| Crystal | Symmetry | System | observed | Method | Remark | Result |
|---|---|---|---|---|---|---|
| InGaN2 | - | (11-20) film, about 8 Å thick (on the ordered crystal's own axes), with Sb for the outermost In | - | PBE | - | electron affinity 3.58 eV |
| ordered PdSi₀.₂₅Ge₀.₇₅ | P2₁/m, #11 | - | - | optB86b-vdW | - | density of states within about 0.4 eV of the Fermi level 0.275 states/eV per atom |
| CdIn₂Se₄ | I4̄2m, #121 | (101) facet, 5.2 Å slab | - | HSE06@PBE | - | electron affinity 4.59 eV |
| CsKH2F4 | I422 | (100) surface, 8.9 Å film | - | PBE+D3(BJ) | doubtful: it includes the strain energy of another functional's geometry | surface energy 0.20 J/m² |
| P | Cmce, #64 | substitutional S, 1/24 substitution | - | PBE+D3(BJ) | - | lattice constant a 3.297 Å; lattice constant b 10.30 Å; lattice constant c 4.146 Å; mean distance from the doped site to its 3 nearest neighbours 2.347 Å; change in volume per atom -0.435 % |
| WC-type NbN | - | (112̄0) facet, 7.4 Å slab | - | PBEsol | - | density of states within about 0.2 eV of the Fermi level 0.549 states/eV per atom |
| CdFeBr₄ | - | sheet | - | PBE | - | work function 5.39 eV |
| MoWSe₃Te | - | sheet | - | r2SCAN | - | hole mass (harmonic mean over directions) 0.530 m_e; energy of mixing from W2Se3Te and Mo2Se3Te as such sheets -0.028 meV/atom |
| LiFeI₄ | C2/m, #12 | - | - | rev-vdW-DF2 | - | density of states within about 0.2 eV of the Fermi level 0.963 states/eV per atom; spin polarisation near the Fermi level -17.56 %; largest spin moment on one atom 3.385 μB |
| PtBi₂ | I4/mmm, #139 | - | - | PBEsol | - | bulk modulus 65 GPa |
| perovskite KNiF₃ | - | O on the F site, O doping level: 16.7% | undoped KNiF3 (cubic perovskite, Pm-3m): band gap = 6.2 eV (approximate value) | HSE06 | not the ground state; doubtful | calculated widest gap near the Fermi level 1.928 eV |
| H₄MnO₂BrCl | Cm, #8 | - | - | PBE | - | density 2.506 g/cm³; mean distance to the nearest neighbour 1.410 Å; lattice constant a 8.298 Å; lattice constant b 8.874 Å; lattice constant c 3.844 Å; β of the conventional cell 104.9 ° |